Calculated properties

* non-crystalline In–Ga–Zn oxide with [In]:[Ga]:[Zn] = 3:1:2, O vacancy with one H 3.6 Å away (charge 0; as H on metal; the missing O was bonded to 3 In and 1 Ga; the metals nearest to the vacant site are Zn at 1.7 Å, Ga at 1.8 Å, In at 2.5 Å, Zn at 2.9 Å and Zn at 3.5 Å): DFT-HSE06 (remark: not checked against measurements; a learned potential made the glass) energy of charge state q minus the mean energy of states q−1 and q+1 (q is never stable when positive) 2.11 eV